Pnma antimony trisulfide (100)/Ia-3 lanthanum oxide (110) heterojunction / r2SCAN+rVV10 with HSE06 band edges / valence offset (film less substrate): 1.04 eV / conduction offset (film less substrate): -2.08 eV
P63mc CdSe(10-10) on P63mc CdS(10-10) / r2SCAN+rVV10 with HSE06 band edges / valence offset (film less substrate): 0.62 eV / conduction offset (film less substrate): -0.11 eV
C2/m HgCdO2(11-1)/C2/m magnesium molybdate (010) heterojunction / r2SCAN+rVV10 with HSE06 band edges / valence offset (film less substrate): 1.43 eV / conduction offset (film less substrate): -1.84 eV
F-43m indium arsenide (110)/I4/mmm dysprosium oxytelluride (103) heterojunction / r2SCAN+rVV10 with HSE06 band edges (remark: 4f levels left out) / valence offset (film less substrate): 0.33 eV / conduction offset (film less substrate): -1.05 eV
Pm-3m barium zirconate (110)/Fd-3m magnesium orthogermanate (110) heterojunction / r2SCAN+rVV10 with HSE06 band edges / valence offset (film less substrate): 0.37 eV / conduction offset (film less substrate): -0.20 eV
Pmc21 AlInN2(110) [wurtzite (10-10)]/P42/mnm magnesium fluoride (101) heterojunction / r2SCAN+rVV10 with HSE06 band edges / valence offset (film less substrate): 4.35 eV / conduction offset (film less substrate): -2.76 eV
Cmcm BaPdS2(110)/F-43m cadmium selenide (110) heterojunction / r2SCAN+rVV10 with HSE06 band edges / valence offset (film less substrate): 0.16 eV / conduction offset (film less substrate): -0.02 eV
F-43m silver iodide (110)/I4mm BST50(100) [perovskite (110)] heterojunction / r2SCAN+rVV10 with HSE06 band edges / valence offset (film less substrate): 1.58 eV / conduction offset (film less substrate): 0.55 eV
F-43m GaSb(100) on F-43m ZnTe(100), fit 2 / r2SCAN+rVV10 with HSE06 band edges / valence offset (film less substrate): 0.52 eV; vs expt.: the interface of GaSb with ZnTe: valence band offset = 0.34 eV (in size, crystalline ZnTe on GaSb(110), photoemission)
Pca21 PtGeSe(010)/F-43m silicon carbide (100) heterojunction / r2SCAN+rVV10 with HSE06 band edges / valence offset (film less substrate): 1.44 eV / conduction offset (film less substrate): 0.12 eV
P21/m hexaindium heptasulfide (101)/P-6m2 indium monoselenide (0001) heterojunction / r2SCAN+rVV10 with HSE06 band edges / valence offset (film less substrate): 0.83 eV / conduction offset (film less substrate): 0.43 eV
P-31m strontium metaantimonate (10-12)/Cmc21 strontium bismuth tantalate (100) heterojunction / r2SCAN+rVV10 with HSE06 band edges / valence offset (film less substrate): -0.73 eV / conduction offset (film less substrate): 0.39 eV
Fm-3m PbSe(110) on P3121 Te(10-10) / r2SCAN+rVV10 with HSE06 band edges / valence offset (film less substrate): 0.43 eV
C2/m Ga2O3(100) on F-43m ZnSe(110) / r2SCAN+rVV10 with HSE06 band edges / valence offset (film less substrate): -2.06 eV / conduction offset (film less substrate): -0.23 eV
P63mc indium nitride (11-20)/P-3m1 BaMg2P2(10-11) heterojunction / r2SCAN+rVV10 with HSE06 band edges / valence offset (film less substrate): -0.44 eV / conduction offset (film less substrate): -1.51 eV
I222 Ag2BaSnSe4(010) on F-43m ZnSe(111)A / r2SCAN+rVV10 with HSE06 band edges / valence offset (film less substrate): 1.28 eV / conduction offset (film less substrate): -0.19 eV
Amm2 barium titanate (100)/Fd-3m magnesium aluminate (100) heterojunction / r2SCAN+rVV10 with HSE06 band edges / valence offset (film less substrate): 1.70 eV / conduction offset (film less substrate): -2.06 eV
Fddd Sc2Te3(001) on I4mm Pb2ZrTiO6(100) [perovskite (110)] / r2SCAN+rVV10 with HSE06 band edges / valence offset (film less substrate): 2.66 eV
Fm-3m sodium iodide (100)/F-43m cadmium selenide (110) heterojunction / r2SCAN+rVV10 with HSE06 band edges / valence offset (film less substrate): -0.65 eV / conduction offset (film less substrate): 2.43 eV
I-4 zinc aluminum telluride (100)/Cmc21 strontium pyroniobate (010) heterojunction / r2SCAN+rVV10 with HSE06 band edges / valence offset (film less substrate): 1.14 eV / conduction offset (film less substrate): -0.72 eV
Cmc21 Ca3Ti2O7(100)/P31c silicon nitride (10-10) heterojunction / r2SCAN+rVV10 with HSE06 band edges / valence offset (film less substrate): -1.53 eV / conduction offset (film less substrate): -3.64 eV
P-4m2 Si3Ge(110) [diamond structure (100)]/P4/nmm lanthanum copper oxyselenide (102) heterojunction / r2SCAN+rVV10 with HSE06 band edges / valence offset (film less substrate): 0.87 eV / conduction offset (film less substrate): -0.93 eV
P-4m2 AlInAs2(100) [zincblende (110)]/Pn-3m cuprous oxide (110) heterojunction / r2SCAN+rVV10 with HSE06 band edges / valence offset (film less substrate): 0.42 eV / conduction offset (film less substrate): -0.13 eV
Pbcn MgTe2O5(010) on R3m InSe(0001) / r2SCAN+rVV10 with HSE06 band edges / valence offset (film less substrate): -0.50 eV / conduction offset (film less substrate): 1.65 eV
R-3m RbTbSe2(10-14) on Pnma SnSe(100) / r2SCAN+rVV10 with HSE06 band edges (remark: 4f levels left out) / valence offset (film less substrate): -0.62 eV / conduction offset (film less substrate): 0.94 eV
Fd-3m La2Zr2O7(110) on P-43m Cu3VSe4(110) / r2SCAN+rVV10 with HSE06 band edges / valence offset (film less substrate): -2.29 eV / conduction offset (film less substrate): 1.56 eV
R-3m KSmS2(10-14)/I-42d CuBSe2(110) heterojunction / r2SCAN+rVV10 with HSE06 band edges (remark: 4f levels left out) / valence offset (film less substrate): -1.14 eV / conduction offset (film less substrate): -0.39 eV
I-42d copper gallium sulfide (101)/I-42d copper aluminum disulfide (101) heterojunction, coincidence cell 3 / r2SCAN+rVV10 (remark: this method missed its lab check) / valence offset (film less substrate): 0.20 eV / conduction offset (film less substrate): -0.76 eV
I4/mmm Sm2O2Te(103)/P4mm barium titanate (210) heterojunction / r2SCAN+rVV10 with HSE06 band edges (remark: 4f levels left out) / valence offset (film less substrate): 2.07 eV / conduction offset (film less substrate): 0.81 eV
I-42d CdGeAs2(110) on F-43m AlAs(110) / r2SCAN+rVV10 with dielectric-dependent hybrid r2SCAN band edges (remark: not checked against measurements) / valence offset (film less substrate): 0.70 eV / conduction offset (film less substrate): -1.09 eV
Fm-3m cadmium oxide (100)/Cmcm indium(I) iodide (010) heterojunction / r2SCAN+rVV10 with HSE06 band edges / valence offset (film less substrate): -1.30 eV / conduction offset (film less substrate): -1.84 eV
Pca21 zirconia(110)/R-3c alumina(01-12) heterojunction / r2SCAN+rVV10 with HSE06 band edges / valence offset (film less substrate): 0.72 eV / conduction offset (film less substrate): -1.98 eV